formula, symmetry, case, method, remark, result, measured
monoclinic hafnium(IV) oxide, -, "In–S complex (In_Hf–S_O), ground-state structure at each charge state q", HSE06, its two charges lie on unlike sites or axes; not checked against measurements, transition level (+/3+) above E_v 1.82 eV; rate of change with pressure of E_T − E_V for the (+3/+1) level -17 meV/GPa; pressure derivative of the (+3/+1) level depth below the conduction-band minimum 18 meV/GPa, -
rhombohedral yttrium oxide fluoride, -, Se-on-F substitution, r²SCAN with HSE06 band edges, the host's gap may be too narrow; this method missed its lab check, transition level (-/+) above E_v 2.56 eV; transition level (-/+) below E_c 4.08 eV, -
tetragonal GaAlSb2, P-4m2, "C-on-Al substitution, alloy with ordered site occupancies", G0W0 from r²SCAN + r²SCAN+rVV10 relaxation energies, "spin-orbit coupling matters here, and is left out; not converged with the cell's size; not checked against measurements", donor level (0/+) above E_v 0.73 eV, -
alpha-aluminum(III) oxide, -, "C–H complex (C_O–H_i), spin-polarized, total moment 1 μB at charge state -2 and 0 μB at charge state -3", HISS, one charge is never the lowest (negative U); the pair isn't bound at some charges; this method missed its lab check, triple acceptor level (3-/2-) above E_v 6.04 eV; triple acceptor level (3-/2-) below E_c 3.41 eV, -
rhombohedral barium metatitanate, -, interstitial Ag atom, HSE06, a lower state may be missing; less sure for a partly filled d or f shell; the host's gap is unsure; this method missed its lab check, triple donor level (2+/3+) above E_v 1.54 eV; triple donor level (2+/3+) below E_c 2.62 eV; double donor level (+/2+) above E_v 1.93 eV; double donor level (+/2+) below E_c 2.23 eV, -
wurtzite aluminium nitride, -, "vacancy–vacancy complex (v_Al–v_N), spin-polarized, total moment 1 μB at charge state -1 and 0 μB at charge state -2", r2SCAN, this method missed its lab check, double acceptor level (2-/-) above E_v 2.03 eV; double acceptor level (2-/-) below E_c 2.87 eV, -
3C-SiC, F-43m, "B on Si's site next to a vacancy of Si, in its lowest form at each charge", HSE06, the spin is unsure; the pair may not be bound; not checked against measurements, double acceptor level (2-/-) above E_v 1.85 eV; rate of change with pressure of E_T − E_V for the (-1/-2) level -2 meV/GPa; pressure derivative of the (-1/-2) level depth below the conduction-band minimum 0 meV/GPa, -
monoclinic ZrO2, P21/c, "N on O's site, on the O site with 3 Zr neighbours at a mean 2.09 Å, net spin 1 μB at charge +2 and 0 μB at charge +1, in a metastable form at charge +1", r2SCAN, it has rearranged away from the named sites; one charge is never the lowest (negative U); this method missed its lab check, double donor level (+/2+) above E_v 1.36 eV; double donor level (+/2+) below E_c 2.79 eV, -
cubic yttrium sesquioxide, -, "Ca–Ge complex (Ca_Y–Ge_Y), ground-state structure at each charge state q", DD-r²SCAN, not checked against measurements, double donor level (+/2+) above E_v 1.28 eV; rate of change with pressure of E_T − E_V for the (+2/+1) level -22 meV/GPa; pressure derivative of the (+2/+1) level depth below the conduction-band minimum 51 meV/GPa, -
rhombohedral lanthanum aluminium oxide, R-3c, "N–H complex (N_O–H_i), ground-state structure at each charge state q", HSE06, the pair may not be bound; not checked against measurements, transition level (2-/0) above E_v 5.14 eV, -
wurtzite zinc monoxide, P6_3mc, "Rh-on-Zn substitution, ground-state structure at each charge state q", DD-r²SCAN, not checked against measurements, double donor level (+/2+) above E_v 0.99 eV; rate of change with pressure of E_T − E_V for the (+2/+1) level -12 meV/GPa; pressure derivative of the (+2/+1) level depth below the conduction-band minimum 27 meV/GPa, -
Ga7AlAs8, F-43m, "interstitial Ru, an ordered alloy", HSE06, "a lower state may be missing; spin-orbit coupling matters here, and is left out; less sure for a partly filled d or f shell; a charge may not be stable; this method missed its lab check", double donor level (+/2+) above E_v 0.22 eV; double donor level (+/2+) below E_c 1.27 eV, -
monoclinic Al7BN8, Cm, "As-on-N substitution, ordered alloy structure, 2a position with a local environment of 1 B and 3 Al, site–neighbour distances averaging 1.83 Å", G0W0 from r²SCAN + r²SCAN relaxation energies, a charge may not be stable; the host's gap may be too narrow; not converged with the cell's size; not checked against measurements, double donor level (+/2+) above E_v 1.74 eV; donor level (0/+) above E_v 1.52 eV, -
zinc blende cadmium(II) telluride, F-43m, Cl-on-Te substitution, HSE06 + a hydrogenic model with r²SCAN's band mass, "spin-orbit coupling matters here, and is left out; this method missed its lab check", donor level (0/+) above E_v 1.56 eV; donor ionization energy (0/+) 0.01 eV, "CdTe (F-43m): defect level below the conduction band 27 meV (for Cl, donor, halogen on Te site, electron trap depth, transient EBC); CdTe (zinc blende, F-43m): defect level below the conduction band 0.014 eV (for Cl, donor, Cl on Te site, charge state +)"
CH on Se's site in free-standing monolayer 1T-ZrSe2, -, -, dielectric-dependent range-separated hybrid r²SCAN, depends on the cell's size; one charge is never the lowest in HSE06 (negative U); such values missed their lab check, donor level (0/+) above E_v 0.44 eV; donor ionization energy (0/+) 1.38 eV; vacuum-referenced (+1/0) charge transition level -6.05 eV, -
hafnium zirconate, Pc, "W–H complex (W_Hf–H_i), spin-polarized, total moment 0 μB at charge state +3 and 1 μB at charge state +2", HSE06, the pair isn't bound at some charges, triple donor level (2+/3+) above E_v 2.91 eV; triple donor level (2+/3+) below E_c 2.71 eV, -